First-principles data

We ran r2SCAN+rVV10 on KBaP (space group Pnma) and found that its ρ$_{calc}$ is 3.53 g/cm3, its ΔE vs. competing phases is 45 meV atom⁻¹ and its cohesive energy is 3.10 eV per atom.

We ran r2SCAN+rVV10 on the (10$\bar{2}$) facet of ordered Sn$_{0.5}$Ge$_{0.5}$S (space group P2$_{1}$) and found that its surface energy is 0.38 J/m².

When the (331) surface of Zr4Au2B (space group Fd-3m) is calculated with DFT-PBEsol, the surface energy is 1.96 J/m².

We ran DFT-r2SCAN on PbSnTe$_{2}$ (space group R3m) and found that its atomic volume is 33.9 Å³/atom.

We ran DFT-r2SCAN on TiNbN$_{2}$ (space group R$\bar{3}$m) and found that its ΔE$_{f}$ is -1.54 eV per atom.

When In2GaSiS3 (space group P-3m1) is calculated with DFT-r2SCAN, the computed Kane energy E$_{P}$ of the lowest direct interband transition is 1.93 eV.

We ran DFT-r2SCAN on the (101) facet of SiTe$_{2}$ (space group I$\bar{4}$2d) (remark: may be polar) and found that its surface energy is 0.51 J/m².

When K$_{2}$MgSb (space group P4/nmm) is calculated with DFT-PBEsol, the atomic volume is 40.1 Å³/atom.